| formula | symmetry | case | method | result |
|---|---|---|---|---|
| w-aluminium nitride | - | vacancy–Zr complex (V(N)–Zr(Al)), charge -1, spin 1/2, about Cs symmetry | r2SCAN on HSE06 geometries | net spin on all the Al atoms 0.41 electrons; net spin on all the N atoms 0.24 electrons; net spin on all the Zr atoms 0.35 electrons |
| alpha-aluminum(III) oxide | #167 | Zn–Y complex (Zn(Al)–Y(Al)), charge +1, spin 1, about C1 symmetry | DD-PBE0 on HSE06 geometries | net spin on all the Al atoms -0.04 electrons; net spin on all the O atoms 2.02 electrons; net spin on all the Y atoms 0.01 electrons; net spin on all the Zn atoms 0.01 electrons |